First-principles data

compound  space group  case  method  remark  result
Au$_{6}$Cu$_{5}$In  P2/m  -  r²SCAN  -  lattice constant a 4.499 Å; lattice constant b 6.134 Å; lattice constant c 6.784 Å; density 14.55 g/cm³; mean distance to the nearest neighbour 2.661 Å; β of the conventional cell 100.3 °
ordered Cd$_{0.5}$Hg$_{0.125}$Zn$_{0.375}$Se  P3m1  substitutional Sb on the Se site (site 4 of 8), 1 in every 24 substituted  DFT-LDA  doubtful: the moment doesn't fit the electron count, so bands are partly filled on this k-mesh  net spin moment of the cell 0.537 μB; largest spin moment on one atom 0.248 μB
InBiSe$_{2}$ (10$\bar{1}$0)  R$\bar{3}$m  8.5 Å thick layer  r²SCAN  -  surface energy 0.33 J/m2
Ga6PSb2As3  P1  -  r²SCAN  -  volume 24.2 Å³/atom
ordered Ba$_{0.25}$Sr$_{0.75}$Se$_{0.75}$Te$_{0.25}$  Pmmm  -  r²SCAN  -  transverse speed of sound in a polycrystal 2.344 km/s; elastic Debye temperature 238.6 K
MnCuGa (11$\bar{2}$0)  P$\bar{6}$m2  6.1 Å thick layer  HSEsol  -  calculated band gap 0.00 eV
Y$_{2}$ZnAl  P4/mmm  -  r²SCAN  -  density of states within about 0.4 eV of the Fermi level 0.563 states/eV per atom
Ag9Zn2Al  P4/mmm  neutral Ag-on-Zn antisite, 24-atom cell, from the pure elements  MACE-MPA-0 (machine-learned potential)  -  defect formation energy 0.12 eV